Computed values

[r2SCAN] PtMn [P4/mmm], +0.5% biaxial strain in the (110) plane (remark: not the ground state): mean density of states in a window of roughly ±0.2 eV centred on EF = 0.261 states/eV per atom, average band velocity magnitude at EF = 9.311 10⁵ m/s, spin polarisation near the Fermi level = -8.33 %, maximum local spin moment = 4.020 μ_B; vs measured: unstrained PtMn (tetragonal, P4/mmm): ordered moment 4.3 μB (for Mn, 290 K)
[GFN1-xTB (tight binding)] AlB3As4 [Pmm2], 1 GPa: mean density of states in a window of roughly ±0.2 eV centred on EF = 0.145 states/eV per atom
[r²SCAN+SOC] MAX-phase Nb2CGa: mean density of states in a window of roughly ±0.2 eV centred on EF = 0.423 states/eV per atom
[LDA] 1T-TiSe2, under biaxial strain of -0.5% in the (0001) plane: mean density of states in a window of roughly ±0.2 eV centred on EF = 0.328 states/eV per atom, average band velocity magnitude at EF = 4.368 10⁵ m/s
[PBEsol] AgInAu2Sn [P3m1], under biaxial strain of +2.4% in the (10-10) plane: mean density of states in a window of roughly ±0.2 eV centred on EF = 0.367 states/eV per atom
[r²SCAN+rVV10] AgCuAl [C2/m], under biaxial strain of +1.5% in the (001) plane: mean density of states in a window of roughly ±0.2 eV centred on EF = 0.228 states/eV per atom
[PBE] η2-AlCu, ε_[001] = +3%, uniaxial: mean density of states in a window of roughly ±0.2 eV centred on EF = 0.215 states/eV per atom, ΔE vs. the undeformed cell = 6.113 meV per atom, uniaxial stress (tension positive) = 4.540 GPa
[PBE] cubic perovskite SrNbO3: mean density of states in a window of roughly ±0.2 eV centred on EF = 0.249 states/eV per atom, modulus of rigidity (Hill average) = 80.60 GPa, E_VRH = 209.5 GPa, elastic modulus C11 = 338.3 GPa, elastic modulus C12 = 92.33 GPa, elastic modulus C44 = 60.35 GPa
[LDA (VWN)] NiCuAl [I4mm], under biaxial strain of -1% in the (100) plane: mean density of states in a window of roughly ±0.2 eV centred on EF = 0.442 states/eV per atom, average band velocity magnitude at EF = 6.679 10⁵ m/s
[PBE] NiRhAl2 [P4/mmm]: mean density of states in a window of roughly ±0.2 eV centred on EF = 0.419 states/eV per atom, average band velocity magnitude at EF = 4.780 10⁵ m/s
[PBEsol] ordered PdGe0.25Si0.75 [Pm]: mean density of states in a window of roughly ±0.2 eV centred on EF = 0.280 states/eV per atom
[LDA] Sc6HgAlC2 [P4/mmm], under biaxial strain of -2.25% in the (001) plane: mean density of states in a window of roughly ±0.2 eV centred on EF = 0.677 states/eV per atom